We ran PBEsol on HSE06 geometries on Cd on Si's site in alpha-quartz SiO2 (space group P3221) (charge +2, spin 2, about C2 symmetry) (remark: a lower, rearranged state exists; the ground state is unsure) and found that its net unpaired spin on all cadmium atoms combined is 0.05 electrons, its net unpaired spin on all oxygen atoms combined is 4.00 electrons and its net unpaired spin on all silicon atoms combined is -0.05 electrons.